Simulation summary

| Crystal | Space group | Case | Method | Outward relaxation of surface La atoms relative to the slab center [angstrom] |
|---|---|---|---|---|
| La$_2$Al$_2$I | P6$_3$/mmc, hexagonal | (10$\bar{1}$1) facet, terminated by La over Al | r2SCAN+rVV10 | -0.18 |